Simulation summary

[r²SCAN] InAl5N6 in P3m1, -1% biaxial strain in the (0001) plane: (0001) out-of-plane strain = 0.534 %
[r²SCAN] TiV₃C₃ in R3m, (0001) biaxial strain, ε = +3%: (0001) out-of-plane strain = -2.342 %
[r²SCAN] Ru9Ni in P-6m2, -3.6% biaxial strain in the (0001) plane: (0001) out-of-plane strain = 2.145 %
[r²SCAN] Bi2Ge3O9 in P63/m, +0.5% biaxial strain in the (0001) plane: (0001) out-of-plane strain = -0.378 %
[r²SCAN] InAlB₂P₄ in P3m1, (0001) biaxial strain, ε = -3%: (0001) out-of-plane strain = 1.020 %
[PBEsol] BaNiO₃ in P6₃mc, (0001) biaxial strain, ε = +2.25%: (0001) out-of-plane strain = -0.434 %
[r²SCAN] PdAu₃Sn₆ in P3m1, (0001) biaxial strain, ε = -0.8%: (0001) out-of-plane strain = 0.862 %
[r²SCAN] TiW₂AlC₂ in P6₃/mmc, (0001) biaxial strain, ε = -1.5%: (0001) out-of-plane strain = 1.069 %
[r²SCAN] HfNb2Si2C5 in R3m, -1.5% biaxial strain in the (0001) plane: (0001) out-of-plane strain = 0.987 %
[PBEsol] FeCo₄Ni₂ in R3m, (0001) biaxial strain, ε = -0.5%: (0001) out-of-plane strain = 0.305 %
[r²SCAN] InGaP₂ in P3m1, (0001) biaxial strain, ε = -3%: (0001) out-of-plane strain = 1.368 %
[r²SCAN] LuNi₃Si₂ in P6/mmm, (0001) biaxial strain, ε = +1.5%: (0001) out-of-plane strain = -0.959 %
[PBEsol] Mn₂Pt₅Co in P3m1, (0001) biaxial strain, ε = +1.5%: (0001) out-of-plane strain = -1.408 %
[r²SCAN] Ir₂AgCu₃Al₂ in R3m, (0001) biaxial strain, ε = -2%: (0001) out-of-plane strain = 1.424 %
[r²SCAN] hexagonal TaSi₂, (0001) biaxial strain, ε = +1.5%: (0001) out-of-plane strain = -0.488 %
[r2SCAN+rVV10] Ta2WVTe8 in P3m1, -0.8% biaxial strain in the (0001) plane: (0001) out-of-plane strain = 0.347 %
[r²SCAN] Ga₅AlAs₄Sb₂ in P3m1, (0001) biaxial strain, ε = -2.4%: (0001) out-of-plane strain = 0.891 %
[r²SCAN] Y₃NiLiCuAl₃ in P6̄2c, (0001) biaxial strain, ε = +1.6%: (0001) out-of-plane strain = -1.703 %
[r²SCAN] Ge7S2SeTe4 in R3m, +1.6% biaxial strain in the (0001) plane: (0001) out-of-plane strain = -1.968 %
[r²SCAN] TcCuF₆ in R3̄, (0001) biaxial strain, ε = -0.75%: (0001) out-of-plane strain = 0.606 %
[r²SCAN] PtAg in R3̄m, (0001) biaxial strain, ε = -0.5%: (0001) out-of-plane strain = 0.487 %
[r²SCAN] Ba₂PtCuSb₂ in P6̄m2, (0001) biaxial strain, ε = +3%: (0001) out-of-plane strain = -2.039 %
[r²SCAN] Ba₃FeTa₂O₉ in P3̄m1, (0001) biaxial strain, ε = -3%: (0001) out-of-plane strain = 1.998 %
[r2SCAN+D3(BJ)] InSb₄Te₇ in P3̄m1, (0001) biaxial strain, ε = +0.8%: (0001) out-of-plane strain = -0.943 %